Calculated properties

Crystal	Space group	Theory	Density [g/cm³]	Energy above competing phases [meV/atom]	Cohesive energy [eV/atom]	States at Fermi level [per eV per atom]
trigonal Co12Ni12IrAu8 intermetallic	P-3, #147	r2SCAN meta-GGA	12.80	100	4.37	0.74